With r2SCAN+U ΔSCF, we obtain for Li4CaO3 (R-3m) a Stokes shift of Eu²⁺ of 0.29 eV and a depth of Eu²⁺'s 5d level below the conduction band of 0.84 eV.